Crystal; Space group; Method; Result
monoclinic Rb₂Li₂CeS₄ (rubidium lithium cerium sulfide); C2/m; r2SCAN+rVV10 shifted to the HSE06 gap; "computed blueshift of the absorption onset from the bandgap 0.39 eV; lowest photon energy with direct absorption coefficient α_dir ≥ 10 μm⁻¹ 2.87 eV; α at 589 nm (direct transitions only) 0.00 per μm; photovoltaic efficiency limit of a 0.5 μm film from direct optical transitions 9.0 %"
PON; Cc; DFT (r2SCAN); "B/G 1.01; compressional wave velocity 7.09 km/s; transverse speed of sound 4.64 km/s; average elastic wave velocity v_m 5.08 km/s; Debye temperature 651 K; κ_L,min 1.7 W/m·K"
LiSn2As3; Cc; r2SCAN+rVV10; "mean Bader effective charge Q_B of Li 0.86 e; mean Bader effective charge Q_B of Sn 0.80 e; mean Bader effective charge Q_B of As -0.82 e"
trigonal LiCaCeCl₆ (lithium calcium cerium chloride); P3̄1c; hybrid DFT (HSE06); computed direct band gap 4.81 eV